DFT results

With SCAN+rVV10, we obtain for Cd2HgZnSe3S (Pmm2) (+2.4% biaxial strain in the (001) plane) a calculated smallest valence-to-conduction band gap at the same k-point of 0.555 eV.
With PBEsol, we obtain for Na2PbCdCl6 (R3) (+1.5% axial strain along [1-100] at fixed cross-section) a calculated smallest valence-to-conduction band gap at the same k-point of 3.603 eV.
Calculations on Ga2AlNP2 (I-4m2) ((001)-plane biaxial strain: -1.2%) with PBEsol+D3(BJ) yield a calculated smallest valence-to-conduction band gap at the same k-point of 0.547 eV.
Calculations on Pb2Zn3S2Se3 (R3m) with HSE06 yield a calculated smallest valence-to-conduction band gap at the same k-point of 1.485 eV and a directional harmonic mean hole mass ⟨1/mh*⟩⁻¹ of 0.427 m0.
With HISS, we obtain for ZrS2 (zirconium disulfide) (P2_1/m) a calculated smallest valence-to-conduction band gap at the same k-point of 2.574 eV.
With HSE06, we obtain for Cd2Zn3Se3TeS (Cm) a calculated smallest valence-to-conduction band gap at the same k-point of 1.420 eV.
Calculations on Mg2Hf2GeO8 (C2) with r²SCAN+D3(BJ)-ATM yield a calculated smallest valence-to-conduction band gap at the same k-point of 4.368 eV.
With GW (G0W0@r²SCAN), we obtain for calcio-olivine (dicalcium silicate) a calculated smallest valence-to-conduction band gap at the same k-point of 6.879 eV.